Compound, Symmetry, System, Method, Result
monoclinic gold gallium antimonide Au8Ga2Sb, C2/m, -, PET-OMAD-S (machine-learned potential), bulk modulus K 117 GPa
monoclinic Co-Pt-Ni-Al compound Co2Pt2NiAl, C2/m, "(0 1 0) face, 7.4 Å thick layer", r2SCAN, magnetization M 0.8 Bohr magnetons per atom